{"compound": "ZnGeF6", "space_group": "Fm-3m", "method": "DFT (r2SCAN)", "volumetric mass density [g/cm^3]": 3.78, "decomposition energy (negative if stable) [meV per atom]": 29, "E_coh [eV per atom]": 3.92}
{"compound": "MgTi2N3", "space_group": "Fddd", "method": "DFT (r2SCAN)", "volumetric mass density [g/cm^3]": 4.68, "decomposition energy (negative if stable) [meV per atom]": -1, "E_coh [eV per atom]": 5.94, "D(E_F) [per eV per atom]": 0.29}